Computed values

compound  system  functional  shortest bond from adsorbate F to surface Ru [Å]  largest change in C-F bond length on adsorption [Å]
CF4 adsorbed on Ru(0001)-(2×2)-O with 0.25 ML O in hcp hollows  molecularly adsorbed at 0.99 per nm²  r2SCAN+rVV10  2.69  0.022